Calculated properties

Task: estimate the GGA-PBEsol result for cubic V₃Si (+1% biaxial strain in the (001) plane).
Answer: density of states within about 0.2 eV of the Fermi level 1.411 states/eV per atom, energy relative to the unstrained cell 1.018 meV/atom and mean in-plane stress, positive in tension 2.438 GPa

Q: What does r²SCAN give for full-Heusler Ga₂IrLi?
A: The density of states within about 0.2 eV of the Fermi level is 0.357 states/eV per atom and the mean Fermi velocity is 8.764 10⁵ m/s.

Task: estimate the GGA-PBEsol result for a free-standing 2D crystal of TaWS₂Te₂.
Answer: density of states within about 0.2 eV of the Fermi level 0.623 states/eV per atom

Task: estimate the r²SCAN result for Ti₂CSi (space group R3̄m, no. 166).
Answer: density of states within about 0.2 eV of the Fermi level 0.450 states/eV per atom and mean Fermi velocity 4.337 10⁵ m/s